First-principles data

[r2SCAN] K3MnO3Se in R3c: elastic constant (C11) = 49.7 GPa, elastic constant (C12) = 19.1 GPa, elastic constant (C13) = 19.9 GPa, elastic constant (C33) = 35.9 GPa, elastic constant (C44) = 14.2 GPa, elastic constant (C14) = 1.2 GPa
[r2SCAN+rVV10] Bi3Ca3Rh2 in Cmcm: interband ε2 (0.5 eV) = 36, interband ε2 (0.75 eV) = 25, interband ε2 (1 eV) = 16, interband ε2 (1.25 eV) = 13, interband ε2 (1.5 eV) = 15, interband ε2 (2 eV) = 14
[r2SCAN+U] Fe2O6PaTi in P1: other spins edge below the valence band top = 0.87 eV, other spins edge above the conduction band bottom = 0.09 eV
[r2SCAN+rVV10] AlCu2Te3 in Cc: volume = 26.2 Å³/atom
[r2SCAN] AsNb5Si2 in I4/mcm: plasma frequency = 4.51 eV, rms Fermi velocity = 5.07 ×10⁵ m/s, resistivity times mean free path = 12.7 ×10⁻¹⁶ Ω m², lowest plasma frequency = 4.35 eV, highest plasma frequency = 4.82 eV, resistivity times mean free path along best axis = 11.6 ×10⁻¹⁶ Ω m²
[r2SCAN] CsSbF4 (cesium tetrafluoroantimonate(III)) in Pbam: distance to the next valence band = 0.00 eV
[r2SCAN] Ag7Al3 in Pmm2: mean Bader charge (Ag) = -0.32 e, mean Bader charge (Al) = 0.74 e
[r2SCAN+rVV10] Cl5KLiNp in C2/c: site moments (Np) = 3.68 μB
[r2SCAN] Sc4PdGe3 in Pmm2: absorption of a small sphere in water (400 to 700 nm) = 17 μm²/μm³, absorption of a small sphere in water (700 to 1350 nm) = 6.4 μm²/μm³
[r2SCAN] CrSe6Ta3 in P6_322: resistivity times mean free path along worst axis = 78.4 ×10⁻¹⁶ Ω m², spin polarisation of current = 46 %
[r2SCAN] Li4RhPdTl2 in P-4m2: states at the Fermi level per eV per atom of its element (Rh 4d) = 0.78, states at the Fermi level per eV per atom of its element (Pd 4d) = 0.21, states at the Fermi level per eV per atom of its element (Tl 6s) = 0.063, states at the Fermi level per eV per atom of its element (Tl 6p) = 0.76
[r2SCAN+rVV10] Sr6BiAs2I3 in C2/m: field gradient Vzz (Bi) = 12.4 ×10²¹ V/m², field gradient's asymmetry (Bi) = 0.01, quadrupole coupling size (Bi) = 127 MHz, highest NQR line (Bi) = 21.1 MHz, field gradient Vzz (As) = 3.77 ×10²¹ V/m², field gradient's asymmetry (As) = 0.01